Simulation summary

Compound & Symmetry & Case & Functional & r2SCAN superconducting transition temperature at a doping of 0.05 electrons per atom [K] & Superconducting T_c from an anisotropic r2SCAN calculation with 0.05 extra electrons/atom [K] & r2SCAN electron-phonon coupling constant λ at a doping of 0.05 electrons per atom & Logarithmic average phonon frequency ω_log at a doping of 0.05 electrons per atom in r2SCAN [meV] \\
\hline
ordered W0.5Mo0.5S2 & P-6m2 & carriers: electrons, per-atom: 0.05 & r2SCAN & 9.6 & 9.6 & 0.84 & 16.1 \\
Pt1 Se6 Sn2 & R-3 & carriers: electrons, per-atom: 0.05 & r2SCAN & 0.0 & 0.0 & 0.31 & 14.0 \\
PrDyBiO4Cl & P4mm & carriers: electrons, per-atom: 0.05 & r2SCAN & 2.5 & 2.5 & 0.54 & 16.7 \\
InGaSe2 & P-6m2 & carriers: electrons, per-atom: 0.05 & r2SCAN & 4.4 & 4.4 & 0.91 & 6.4 \\